DFT results

When a free-standing 2D crystal of Al2TeSe (No. 160) (number of layers: 2) is calculated with PBE+D3(BJ) (remark: doubtful), the electron affinity is 3.68 eV.
We ran GGA-PBE on a zinc dopant on an aluminum site (Zn_Al) in AlTa3C2 MAX phase (dopant: Zn, 25%) and found that its lattice constant a is 3.110 Å, its lattice constant c is 19.15 Å, its mean distance from the doped site to its 12 nearest neighbours is 2.984 Å and its change in volume per atom is 0.111 %.
We ran PET-OMat-S+D3(BJ) (machine-learned potential) on the neutral molybdenum vacancy (V_Mo) (next to 3 S, 1 Se and 2 Te) in Mo4S3Se4Te (No. 6) (24-atom supercell, referenced to the pure elements) and found that its formation energy is 4.39 eV.
When the (11-20) surface of PtSeTe (P3m1) (7.8 Å film) is calculated with GGA-PBE, the density of states within about 0.2 eV of the Fermi level is 0.682 states/eV per atom.
We ran GGA-PBE on a neutral aluminum-on-phosphorus antisite (Al_P) (next to 4 Ga) in AlGa5N4P2 (No. 156) (36-atom supercell, referenced to the pure elements) and found that its formation energy is 2.11 eV.
When the (10-10) facet of Ga5AlN6 (No. 157) (thickness t = 14.4 Å) is calculated with HSE06@PBE, the ionization potential is 6.78 eV.
We ran HSE06@PBE on the (11-20) facet of MgCdTe2 (No. 156) (thickness t = 9.3 Å) and found that its electron affinity is 3.44 eV.
We ran PET-OMAD-S+D3(BJ) (machine-learned potential) on AlGa2PAs2 (No. 156) and found that its lowest optical phonon at the zone centre (negative if imaginary) is 51.67 cm⁻¹.
When BaIn4 (I4/mmm) is calculated with GGA-PBEsol, the formation energy is -0.39 eV/atom.
When Tc (Fm-3m) is calculated with GGA-PBE, the density of states within about 0.4 eV of the Fermi level is 1.079 states/eV per atom, the Drude plasma energy (mean over directions) is 10.68 eV and the resistivity times mean free path, ρλ (mean over directions) is 3.413 10⁻¹⁶ Ω m².
When SnGeSi14 (Cm) is calculated with GFN1-xTB (tight binding), the longitudinal speed of sound in a polycrystal is 7.186 km/s, the transverse speed of sound in a polycrystal is 3.980 km/s and the elastic Debye temperature is 466.8 K.
When a sheet of Sb2Te3 (Pnma) (2 layers) is calculated with HSE06@PBE, the electron affinity is 3.89 eV.